With GGA-PBEsol, we obtain for the (0 0 1) face of monoclinic Ag₂CO₃ (14.8 Å slab) a CBM depth below vacuum of 5.38 eV.
Measurements on AlAs (zincblende, F-43m) find an electron affinity of 3.5 eV (298 K). Calculations on the (1 1 0) face of B3 AlAs (4.1 Å slab) with RPBE yield a CBM depth below vacuum of 3.39 eV.
With HSE, we obtain for the (1 0 0) face of YAgTe₂ (P4̄2₁m, no. 113) (6.9 Å slab) a CBM depth below vacuum of 3.79 eV.
Calculations on the (112̄0) face of In₂PSb (R3m, no. 160) (4.4 Å slab) with GGA-PBEsol yield a CBM depth below vacuum of 3.65 eV.
When ZrO2 (phase not stated) is measured, the electron affinity is 2.4 eV. Calculations on the (1 0 0) face of ZrO₂ (Pca2₁, no. 29) (13.3 Å slab) with HSE yield a CBM depth below vacuum of 3.13 eV.
With r²SCAN, we obtain for a two-dimensional structure of CdGeBr₂Cl₄ a CBM depth below vacuum of 5.05 eV.
Calculations on the (11-20) surface of CuPt-ordered Ga2PAs (R3m) (4.0 Å film) with GGA-PBE yield a CBM depth below vacuum of 3.65 eV.
As measured, CuSbS2 (Pnma) has an electron affinity of 3.43 eV (XPS). With HSE, we obtain for the (1 0 0) face of chalcostibite CuSbS₂ (Pnma, no. 62) (6.0 Å slab) (remark: doubtful: the step to a band edge, which was taken from another method's bands, may not hold here) a CBM depth below vacuum of 4.77 eV.
Calculations on the (1 0 0) face of Ga₂S₂Te (I4₁md, no. 109) (7.2 Å slab) with PBE+D3(BJ) yield a CBM depth below vacuum of 3.15 eV.
Calculations on a sheet of Mg4H2O5 (P-3m1) (2 layers) with PBE+D3(BJ) yield a CBM depth below vacuum of 0.99 eV.
Calculations on the (1 0 0) face of Al₅NP₄ (Imm2, no. 44) (3.7 Å slab) with PBE+D3(BJ) yield a CBM depth below vacuum of 3.83 eV.
With HSE, we obtain for a two-dimensional structure of tetradymite-type Sb₂SeTe₂ (3 layers thick) a CBM depth below vacuum of 4.39 eV.
With PW91, we obtain for the (0 1 0) face of orthorhombic AgInS₂ (8.2 Å slab) a CBM depth below vacuum of 4.59 eV.
With r²SCAN, we obtain for a two-dimensional structure of WSSe (R3m, no. 160) (2 layers thick) (remark: doubtful) a CBM depth below vacuum of 3.32 eV.
Calculations on a sheet of TiSSe (R3m) (5 layers) with PBE+D3(BJ) (remark: doubtful) yield a CBM depth below vacuum of 5.81 eV.
With LAK, we obtain for the (010) surface of AgPS3 (C2/m) (13.5 Å film) a CBM depth below vacuum of 3.87 eV.
Calculations on the (0 0 1) face of CsReN₂F₂ (C2/c, no. 15) (6.1 Å slab) with GGA-PBEsol yield a CBM depth below vacuum of 3.69 eV.
With r²SCAN, we obtain for the (1 1 0) face of beta-SiC (9.3 Å thick hydrogen-passivated film) a CBM depth below vacuum of 2.86 eV.
Calculations on the (11-20) surface of BaCuP (P63/mmc) (6.3 Å film) with GGA-PBE yield a CBM depth below vacuum of 2.81 eV.
With HSE06@PBE, we obtain for a two-dimensional structure of In₂SeS (P3m1, no. 156) (layer count 1) (remark: doubtful) a CBM depth below vacuum of 4.33 eV.
With GGA-PBEsol, we obtain for the (100) surface of Te2Se (C2) (10.8 Å film) a CBM depth below vacuum of 4.16 eV.
With GGA-PBEsol, we obtain for the (11-20) surface of MgCdSSe (P3m1) (4.2 Å film) a CBM depth below vacuum of 3.59 eV.
With GGA-PBE, we obtain for a (11-20) film of KCaCO3F (about 8 Å thick, with Se for the outermost O) a CBM depth below vacuum of 2.09 eV.
Calculations on a thin film exposing the (111) face of CaCl₂ (approximately 8 Å thick, with Br on the outermost Cl sites) with r²SCAN yield a CBM depth below vacuum of 2.25 eV.
With PBE0@PBE, we obtain for the (1 1 0) face of NaC (I4₁/acd, no. 142) (11.8 Å slab) a CBM depth below vacuum of 1.08 eV.
Calculations on the (0 0 1) face of ZnSn₂O₅ (Cmcm, no. 63) (5.2 Å slab) with GGA-PBE yield a CBM depth below vacuum of 6.06 eV.
With LAK, we obtain for the (0 0 1) face of orthorhombic Bi₂Se₃ (22.9 Å slab) a CBM depth below vacuum of 4.23 eV.
With vdW-DF-cx, we obtain for a two-dimensional structure of W₂S₃Se (Cm, no. 8) (layer count 1) (remark: doubtful) a CBM depth below vacuum of 4.02 eV.
With GGA-PBE, we obtain for the (0001) face of lonsdaleite (C) (P6₃/mmc, no. 194) (14.6 Å thick hydrogen-passivated film) a CBM depth below vacuum of 0.83 eV.
Calculations on the (112̄0) face of K₄HgP₂ (R3̄m, no. 166) (11.2 Å slab) with HSE06@PBE yield a CBM depth below vacuum of 1.84 eV.
With LDA, we obtain for a sheet of ScGeSbTe4 (R3m) (1 layer) (remark: doubtful) a CBM depth below vacuum of 4.62 eV.
With GGA-PBEsol, we obtain for the (112̄0) face of InGaZnO₄ (R3m, no. 160) (8.3 Å slab) a CBM depth below vacuum of 4.74 eV.